First-principles data

CdZnSe2 (space group P63mc) | PBEsol | mass density: 5.522 g/cm^3 | mean nearest-neighbour distance: 2.494 angstrom | lattice parameter a: 4.130 angstrom | c lattice constant: 13.67 angstrom | avg. NN distance at the Cd site (4 neighbors): 2.605 angstrom
InAl3P4 (space group P3m1), +3% biaxial strain in the (11-20) plane, other dimensions held | PBEsol | CBM effective mass: 0.38 m_0